Calculated properties

| crystal | space group | method | remark | formation enthalpy [eV per atom] |
|---|---|---|---|---|
| Na2AgF3 | Immm, No. 71 | GGA-PBEsol | - | -2.07 |
| ZnCd2STe2 | C222 | PET-OMat-S (machine-learned potential) | - | -0.40 |
| Cd4Hg2S4TeSe | P1, No. 1 | HSE | - | -0.57 |
| InNiF6 | R-3 | r2SCAN+rVV10 | doubtful: it includes the strain energy of another functional's geometry | -2.36 |